Calculated properties

Hf(NO3)4 adsorbed on a full inhibitor layer of bis(dimethylamino)dimethylsilane (bound by SiMe2(NMe2)2 + H* → SiC4H12N* + C2H7N; 2.1 per nm²), less one molecule per cell, on amorphous SiO2 with 4.1 OH per nm² (1.45 nm² cell) was studied in optB88-vdW//r²SCAN+rVV10 (remark: not checked against measurements; one patch of a glass that a learned potential made; the reference layer relaxed to a lower form; the slab has a lower form), where its molecular adsorption energy (negative if bound) equals -1.10 eV.